## CaAgF6 (P-1)
r2SCAN meta-GGA results
average volume per atom: 14 Å³/atom

## Ac2HgO4 (C2/m)
r2SCAN meta-GGA results
average volume per atom: 20 Å³/atom